DFT results

According to DFT (r2SCAN), a neutral vacancy on the N sublattice in tetragonal Hf4TaN4 (space group #87) (N-rich) has an E_f of 3.77 eV.
At the DFT (r2SCAN) level, Ca3Co(CN)3 (space group P63/m) shows a ΔEf of -0.73 eV per atom.
According to DFT (r2SCAN), the (20-1) surface of Na(O2)2 (space group P2/m) (remark: perhaps lowered by a distortion) has a surface energy σ of 0.31 J m-2.
At the DFT (r2SCAN) level, triclinic HeCu48Ge18 (space group #1) (non-spin-polarized) shows a calculated bandgap energy of 0.00 eV.
Experiment gives Ag2CrO4 (Pnma) a density of 5.62 g/cm³ (298 K). According to hybrid DFT (HSE06), orthorhombic disilver chromate has a calculated direct band gap of 2.97 eV, a ρ of 5.44 g/cc and an E_hull (compound itself excluded from the hull) of 16 meV per atom.
According to DFT (r2SCAN), orthorhombic NbNi2Ir (space group #63) has a ΔEf of -0.44 eV per atom.
According to DFT (r2SCAN), the (111) facet of cubic NiBeP (space group #216) (non-spin-polarized) has a surface energy σ of 1.24 J m-2.
According to DFT (r2SCAN), triclinic CuNbO3F (space group #2) has an elongation of the equilibrium crystal shape of 1.43, an equilibrium morphology flatness of 1.23, a percentage of total facet area from the dominant form in the equilibrium morphology of 31 %, a surface energy weighted by Wulff facet area fractions of 0.70 J m-2, a formation energy ΔEf for a 5 nm crystallite of -2.220 eV per atom and a particle sphericity from the Wulff construction of 0.874.
According to r2SCAN+rVV10, antiperovskite La3InO has a shear modulus μ of 42 GPa and a Young's modulus of 105 GPa.
According to QSGW, GaAlSb2 (space group R3m) has a calculated bandgap energy of 1.38 eV.
At the hybrid DFT (HSE06) level, tetragonal FeCd3In8Sn4As16 (space group #119) shows a calculated bandgap energy of 0.56 eV.
At the r2SCAN+rVV10 level, tetragonal Ti2Bi (space group #139) shows a ΔEf of -0.24 eV per atom.
According to RPBE, the (001) facet of monoclinic Mg2Zr (space group #12) has an E_ads(H) from RPBE of -0.43 eV.
According to DFT (r2SCAN), triclinic Ag2C3S3 (space group #2) has a ΔEf of 0.12 eV per atom.
When Ge (Fd-3m) is measured, the ionisation energy is 4.8 eV (300 K, photoelectric threshold). At the r2SCAN+rVV10 level, the (100) facet of diamond-cubic germanium shows an ionization potential (IP) of 4.78 eV.
At the DFT (r2SCAN) level, trigonal ordered Hf0.5Zr1.5C (space group #164) shows a volume per atom of 17.1 Å³/atom.
According to DFT (r2SCAN), LiCu3 (space group I4/mmm) has a B0 of 108 GPa.
At the the study of doping limits (r2SCAN+rVV10, against HSE06's band edges) level, Al2SeO6 (space group Pnnm) shows a Fermi-level limit for hole doping, measured upward from the top of the valence band of 0.76 eV.
At the GW (G0W0 from r2SCAN) level, trigonal AcPtI (space group #164) (start: r²SCAN) shows a calculated bandgap energy of 1.09 eV.
According to r2SCAN+U, triclinic Y7Cu16NiO32 (space group #1) has a shear modulus μ of 68 GPa and a Young's modulus of 180 GPa.
At the r2SCAN+rVV10 level, monoclinic PdGeTe4 (space group #10) shows a volume per atom of 25.5 Å³/atom.
At the DFT (r2SCAN) level, the (331) surface of half-Heusler ZrCoSb (space group F-43m) (no spin) (remark: may be polar) shows a surface energy σ of 1.99 J m-2.
According to hybrid DFT (HSE06), tetragonal NaAgGa2Al8S16 (space group #119) has a calculated energy gap including spin-orbit interaction of 3.17 eV, a ρ of 2.63 g/cc and an E_hull (compound itself excluded from the hull) of 22 meV per atom.
According to HSE06, as a correction to r2SCAN, the (10-2) facet of monoclinic U2V2O11 (uranyl pyrovanadate) (space group #14) (remark: about 1.0 eV more on a face of like energy) has a HSE06 electron affinity of 4.22 eV and an IP (HSE06) of 8.61 eV.